According to r2SCAN+rVV10, the etch step (*Si)GeBr3 + H(g) → *Si• + GeHBr3(g) (H• breaking the last Ge-Si back bond, from the Ge side) on H-terminated Si(111) with one H per top-layer Si atom (A = 1.15 nm² per surface cell) (remark: this method missed its lab check on barriers; its electronic state is in doubt; semilocal DFT tends to lower or remove radicals' barriers; the saddle covers only a later part of the step; the saddle covers only part of the step) has a barrier for the reverse step, starting from the adsorbed products of 0.74 eV.